Within r2SCAN, rhombohedral YAu₄Zn₃ (R3̄m, #166) is found to have a formation energy per atom of -0.46 eV atom⁻¹.